Computed values

the Σ19 (532)[-111] symmetric tilt grain boundary in fcc Au was studied in DFT-r2SCAN, where its smallest distance between two Au atoms equals 2.72 angstrom.